First-principles data

crystal; system; theory; shortest bond length Cu-Cu [Å]; longest bond length Cu-Cu [Å]; bond length Cu-Ga (to the adsorbate) [Å]
bare Cu(111) surface; "surface Cu atom (bonded to 9 Cu, and to Ga of the adsorbate; 0.1 Å below the adsorbate-free surface's top heavy atom) beside intact adsorbed GaF3, adsorbate coverage of 1.14 per nm²"; r2SCAN+rVV10; 2.44; 2.60; 2.35